compound & space group & system & method & remark & result \\
\hline
MgSn$_2$O$_5$ & Cmcm & Mg vacancy defect & HSE06 & - & transition level ε(0/+) measured from the VBM 1.72 eV; transition level ε(0/+) measured down from the CBM 1.89 eV; transition level ε(2-/0) measured from the VBM 2.23 eV; transition level ε(2-/0) measured down from the CBM 1.37 eV \\
Sr$_2$Rh$_5$B$_4$ & Fmmm & (001) face, terminated by 2 Rh, with Sr beneath & r2SCAN & - & vacuum work function 3.78 eV \\
AlAs & - & vacancy-mediated Zn diffusion on the Al sublattice, q = -4 & HSE06 & The guest and the vacancy have formal charges of one sign, so they may repel, and be kept together only by the definition; this method missed its lab check & 3D migration barrier 1.76 eV \\
Ba$_3$CaRuO$_6$ & R$\bar{3}$c & (01$\bar{1}$2) face, O-terminated, with BaCa beneath, from the bulk band edges & r2SCAN & - & electron affinity (EA) 2.22 eV \\
SrO$_2$ & C2/c & (111) face, O-terminated, with Sr, O and O beneath, from the bulk band edges & r2SCAN & - & ionization potential 4.00 eV \\
lacunar spinel AlMo$_4$S$_8$ & F$\bar{4}$3m & (100) face, terminated by 4 S, with 2 Mo beneath, from the bulk band edges & r2SCAN & - & ionization potential 5.32 eV \\
SrZrN$_2$ & R$\bar{3}$m & (10$\bar{1}$7) face, terminated by a half-occupied layer of Sr, with N beneath, from the bulk band edges & r2SCAN & - & electron affinity (EA) 1.76 eV \\
Bi$_3$PdO$_7$ & C222$_1$ & (111) face, O-terminated, with O and Bi beneath & r2SCAN & - & vacuum work function 5.85 eV \\
ZnInGaO4 & R3m & Nb on Ga's site & DD-RSH-CAM & further charges may be stable & PL band width W(300 K) for hole capture by the +1 state 0.72 eV \\
AsSe2 & C2 & Br on Se's site, site 4c at 0.17 0.79 0.85 & HSE06 & - & transition level ε(0/+) measured from the VBM 1.13 eV; transition level ε(0/+) measured down from the CBM 0.64 eV; transition level ε(-/0) measured from the VBM 1.57 eV; transition level ε(-/0) measured down from the CBM 0.20 eV \\
wolframite-type ScNbO$_4$ & - & Mg at the Sc position & r²SCAN with HSE06 band edges & further charges may be stable & unpaired-electron count n$_{unp}$ at a net charge of +3 0.00; unpaired-electron count n$_{unp}$ at a net charge of 0 1; unpaired-electron count n$_{unp}$ at a net charge of -1 0.00 \\
GeMoO$_4$ & I4$_1$md & - & r2SCAN & - & first-neighbor distance r(Ge–O) 1.90 Å; first-neighbor distance r(Mo–O) 1.97 Å \\